Calculated properties

Q: What does r2SCAN give for cubic Al3 Ir4 Si1 (Im-3m)?
A: The net magnetization is 0.14 μB per atom.

Task: estimate the r2SCAN result for Sr2CeOsO6 (P21/c).
Answer: G-modulus 51 GPa and elastic modulus 138 GPa

Q: What does r2SCAN give for the (001) surface of monoclinic Ga1 Lu1 O13 Sn4 Zr1 (C2/m) (remark: may be polar)?
A: The surface energy γ is 1.19 J/m2.

Task: estimate the r²SCAN+rVV10 result for orthorhombic O8 Sn5 (Pca21).
Answer: G-modulus 48 GPa and elastic modulus 115 GPa

Q: What does r²SCAN+rVV10 give for Ca2Y2Se5 (P-3m1)?
A: The volume per atom is 27.2 Å^3/atom.

Q: What does the study of doping limits (r²SCAN, against HSE06's band edges) give for MgZnO2 (I41/amd)?
A: The p-type doping limit relative to the valence band maximum is 0.02 eV and the CBM energy minus n-type Fermi-level pinning energy is 0.49 eV.

Q: What does r²SCANh give for Ga3BO6 (Pnma)?
A: The volume per atom is 9.1 Å^3/atom.

Q: What does HSE06 give for rhombohedral Cu1 Li1 Lu2 Se4 (R3m)?
A: The theoretical minimum direct energy gap is 2.61 eV and the theoretical band gap in the presence of spin-orbit coupling is 1.88 eV.

Q: What does HSE06, with the vacuum from r²SCAN+rVV10 give for the (100) surface of NbOF3 (Cmcm)?
A: The HSE06 ionisation potential (IP) is 10.82 eV and the HSE06 electron affinity of the most stable surface is 6.77 eV.

Task: estimate the r²SCAN+rVV10 result for the (001) surface of tetragonal Al1 Pt2 Zn1 (P4/mmm).
Answer: surface energy γ 1.76 J/m2

Q: What does r²SCAN+rVV10 give for rhombohedral K3 Sc4 Te8 (R-3m)?
A: The net magnetization is 0.00 μB per atom.

Q: What does r2SCAN give for tetragonal S1 Sc4 Se4 (I4/m)?
A: The formation energy is -1.98 eV/atom.

Task: estimate the r2SCAN result for the (103) surface of tetragonal Si3 W2 (I4/mmm).
Answer: electron work function 4.72 eV

Task: estimate the r2SCAN result for triclinic Li2 Mo3 Te4 (P-1).
Answer: G-modulus 26 GPa and elastic modulus 64 GPa

Task: estimate the r²SCANh result for cubic Ge53 Ti1 (F-43m).
Answer: ρ_calc 5.26 g/cm3

Q: What does r2SCAN give for monoclinic N2 O3 Zr3 (C2/c)?
A: The net magnetization is 0.00 μB per atom.